Computed values

The reaction O-H* + Ru(EtCp)2 → O-Ru(EtCp)* + EtCpH (Ru(EtCp)2 = bis(ethylcyclopentadienyl)ruthenium) at a full inhibitor layer of acetylacetone (enol) (bound by Hacac → C5H7O2* + H*; 0.7 per nm²) on amorphous SiO2 with 4.1 OH per nm² (1.45 nm² cell) was studied in optB88-vdW//r2SCAN+rVV10 (remark: not checked against measurements; one patch of a glass that a learned potential made; the slab has a lower form), where its transition-state energy (relative to the separated reactants) equals 0.48 eV, its activation barrier (from the adsorbed state) equals 1.83 eV, its reaction energy (from the separated reactants to the adsorbed products) equals -0.73 eV and its reaction energy (from the separated reactants to the separated products) equals 1.48 eV.